| compound | symmetry | case | experiment | theory | remark | result |
|---|---|---|---|---|---|---|
| BaCu$_2$In | R-3m | cadmium substitutional on indium, substituted fraction x = 1/8 | - | DFT-PBEsol | - | energy of substitution 0.39 eV |
| Pd$_4$NiCuSn$_2$ | Pmmm | platinum substitutional on palladium (site 1 of 3), 12.5% Pt-doped | - | DFT-PBEsol | - | density of states N(E) averaged over approximately E$_F$ ± 0.4 eV 0.381 states/eV per atom |
| ordered In$_{0.5}$Al$_{0.5}$P$_{0.5}$Sb$_{0.5}$ | P2$_1$/m | - | - | PET-OMAD-S (machine-learned potential) | - | compression modulus 50 GPa |
| zircon-type holmium orthoarsenate(1 1 0) surface | - | film 10.0 angstroms in thickness | - | DFT-PBEsol | doubtful: the cells may be in different spin or electronic states, so their differences needn't come from the stated change | γ$_{surf}$ 0.63 J m⁻² |
| RbAgI$_2$(1 0 0) surface | I-4m2 | film 6.7 angstroms in thickness | - | DFT-PBEsol | doubtful: the cell's symmetry or starting geometry may have kept it from a lower structure | computed minimum direct band gap 2.127 eV |
| ordered Rb$_{0.2}$K$_{0.8}$F | - | thin film exposing the (110) face, approx. thickness: 11 Å, orientation: {321} (parent cubic basis) | - | DFT-HSE06 | - | computed band gap 5.94 eV |
| Ag$_2$Hg$_6$BiSbO$_{12}$ | R-3 | - | - | DFT-PBEsol | - | average volume per atom 15.6 A^3/atom |
| SrCF | C2/m | - | - | DFT-PBEsol | - | heat of formation -1.93 eV per atom |
| TiHg(1 0 1) surface | P4/mmm | film 14.4 angstroms in thickness | - | DFT-PBEsol | doubtful | γ$_{surf}$ 1.43 J m⁻² |
| TiV(0 0 1) surface | P4/nmm | film 12.9 angstroms in thickness | - | DFT-HSE06 | - | computed band gap 0.00 eV |
| IrCuO$_4$ | I4$_1$md | - | - | LAK | - | density of states N(E) averaged over approximately E$_F$ ± 0.4 eV 0.543 states/eV per atom |
| AgCd$_2$GaS$_4$ | I-42m | mercury substitutional on cadmium, substituted fraction x = 1/8 | AgCd2GaS4 (orthorhombic): optical gap 2.15 eV (300 K, n-type) | DFT-HSE06 | - | computed width of the largest electronic gap close to E$_F$ 1.961 eV; computed energy gap between occupied and unoccupied states 1.961 eV |
| CaZnO$_2$ | P3$_1$21 | - | - | PBEsol+D3(BJ) | - | electron band mass 0.37 m_e |
| PtAu$_5$Sn$_6$Sb$_6$ | R3 | closely spaced dopants | - | DFT-HSE06 | - | density of states N(E) averaged over approximately E$_F$ ± 0.4 eV 0.416 states/eV per atom |
| CuFe2S3 | Pnma | Cl substituting for S (next to 2 Cu and 2 Fe), 1 in 12 | - | MS1 | doubtful: the run may have ended in a false, metastable or unconverged electronic or spin state | density of states N(E) averaged over approximately E$_F$ ± 0.4 eV 0.395 states/eV per atom |
| Rh$_5$Zn$_4$Si | P4/mmm | - | - | DFT-PBEsol | - | second-order elastic constant C$_{33}$ 275.4 GPa; second-order elastic constant C$_{44}$ 103.2 GPa; ν (Hill average) 0.319; isotropic aggregate V$_P$ 5.616 km s⁻¹; polycrystalline transverse sound velocity 2.898 km s⁻¹; Debye characteristic temperature from elastic data 411.1 K |
| D024 TiPd3 | P63/mmc | As substituting for Ti (site 2 of 2), 8.33% As | - | HISS | doubtful: the average over energy may be far from the value at the Fermi level itself, and can even change the other way | density of states N(E) averaged over approximately E$_F$ ± 0.4 eV 0.232 states/eV per atom |
| Ba2Mg3Ag | R-3m | neutral Mg vacancy, 24-atom cell, from the pure elements | - | DFT-HSE06 | doubtful: it includes the strain energy of another functional's geometry | E$_{form}$ 0.76 eV |
| CuPd$_5$Au$_6$In$_4$ | Fmmm | - | - | PET-OMAD-S (machine-learned potential) | - | polycrystalline transverse sound velocity 1.646 km s⁻¹; Debye characteristic temperature from elastic data 217.6 K |
| Sn$_6$GeSi$_5$ | P3m1 | neutral tin vacancy defect (site 4 of 6), 36-atom supercell | - | DFT-r2SCAN | doubtful | total spin moment m$_s$ of the cell 0.104 μB; largest on-site spin moment 0.011 μB |
| Ta$_2$NbVN$_4$ | P-6m2 | boron substitutional on nitrogen (next to 3 Ta and 3 V), substituted fraction x = 1/16 | - | DFT-PBEsol | doubtful | total spin moment m$_s$ of the cell 0.109 μB; largest on-site spin moment 0.023 μB |
| Y$_3$PtIn$_5$ | P-62m | - | - | PET-OMat-S (machine-learned potential) | - | heat of formation -0.65 eV per atom |
| ordered Sc$_{0.375}$In$_{0.375}$Ga$_{0.25}$N | Cm | neutral nitrogen vacancy defect (site 5 of 8), 48-atom supercell, elemental reference states | - | DFT-HSE06 | doubtful: it includes the strain energy of another functional's geometry | E$_{form}$ 2.74 eV |
| RuPS(1 0 0) surface | P2$_1$/c | film 16.0 angstroms in thickness | - | DFT (LDA) | - | computed band gap 0.47 eV |
| Sr3CaS4 | P4/mmm | (110) surface, 5.9 Å film | - | DFT-HSE06 | - | computed minimum direct band gap 3.766 eV |
| In2Si2O7 | C2/m | Bi substituting for In, 1 in 6 | - | DFT-PBEsol | - | energy of substitution 0.92 eV |
| ordered Cs$_{0.5}$Na$_{2.5}$Bi | P3m1 | neutral antisite sodium on the bismuth sublattice (11-fold site), 32-atom supercell, elemental reference states | - | PET-OMat-S (machine-learned potential) | - | E$_{form}$ 1.94 eV |
| Ba$_2$PtInO$_6$ | Fm-3m | - | - | DFT-r2SCAN | - | density of states N(E) averaged over approximately E$_F$ ± 0.4 eV 0.576 states/eV per atom |
| LiGeBiTe$_3$(11-20) surface | P3m1 | film 6.4 angstroms in thickness | - | LAK | - | valence band maximum below the vacuum level 4.84 eV |
| Ti$_2$NbB$_4$(0 1 0) surface | Immm | film 8.1 angstroms in thickness | - | DFT-r2SCAN | - | γ$_{surf}$ 3.86 J m⁻² |
| LiMnPO$_5$ | P-1 | nitrogen substitutional on phosphorus, substituted fraction x = 1/4 | - | optPBE-vdW | doubtful: it includes the strain energy of another functional's geometry | energy of substitution 9.54 eV |
| MgOsO4 | Cmmm | (010) surface, 6.5 Å film | - | MS-B86bl | - | computed band gap 0.00 eV |